Computed values

Q: What does HISS give for Fe4TiSi3 [P4/mmm] (remark: without LO-TO splitting)?
A: The top optical phonon is 536 cm-1.